Computed values

| compound | space group | theory | lowest zone-center optical phonon frequency (negative if imaginary) [cm-1] |
|---|---|---|---|
| CdPb4SSe4 | I4/m | PET-MAD-S 1.6 (machine-learned potential) | -65.99 |
| Pt5Cu7 | Cmmm | SevenNet-l3i5 (machine-learned potential) | 40.11 |
| MoMnFeGa | P-43m | MACE-MPA-0 (machine-learned potential) | 110.3 |
| Co4Zn3Sn | I4/mmm | SevenNet-0 (machine-learned potential) | 70.80 |